Simulation summary

formula & symmetry & case & theory & density [g/cm³] & states at Fermi level [per eV per atom] \\
\hline
hexagonal Pr12Mg60C & No. 187 & without spin polarization & r2SCAN meta-GGA & 2.83 & 0.536 \\